Calculations on LiTaO3 (lithium tantalate) [Pnma] with DFT-HSE06 yield a calculated VBM–CBM gap of 4.16 eV. As measured, LiTaO3 (R3c) has a band gap of 4.7 eV.